Simulation summary

Q: What does r2SCAN+rVV10 give for SrTiO3(100) with a hexagonal NbN(10-10) overlayer (remark: this method failed a lab check: work of separation)?
A: The work of interfacial separation is 0.849 J/m².